DFT results

| formula | space group | lab value | method | result |
|---|---|---|---|---|
| C₃H₅N₉ | P-1, #2 | - | mBEEF | calculated direct gap Eg,dir 3.866 eV |
| fcc Ar | Fm-3m, #225 | shear modulus = 1 GPa (solid, 76.8 K, Hill average of single-crystal elastic constants), Young's modulus = 2.6 GPa (solid, 76.8 K, Hill average of single-crystal elastic constants), C11 = 4.39 GPa (solid, single crystal, 0 K, ultrasonic pulse echo), C12 = 1.49 GPa (fcc, single crystal, 82 K, Brillouin scattering), C44 = 2.25 GPa (fcc, 10 K) | LDA | Hill-averaged shear modulus GH 3.33 GPa; E_VRH 8.67 GPa; elastic stiffness constant C11 9.90 GPa; elastic stiffness constant C12 5.95 GPa; elastic stiffness constant C44 4.72 GPa |